Calculated properties

Crystal & Theory & Reflectance at a wavelength of 450 nm [%] & Reflectance at a wavelength of 550 nm [%] & Reflectance at a wavelength of 633 nm [%] & Reflectance at a wavelength of 650 nm [%] \\
\hline
delta-Ni2Al3 & r2SCAN & 38 & 44 & 46 & 46 \\